First-principles data

RPA@r2SCAN predicts that IrIn2 (Fm-3m) has an energy of formation of -0.22 eV/atom. HSE06 predicts that tetragonal intermetallic Cu₂AgAl₃ (P4/mmm) (remark: doubtful: it includes the strain energy of another functional's geometry) has an energy of formation of -0.09 eV/atom.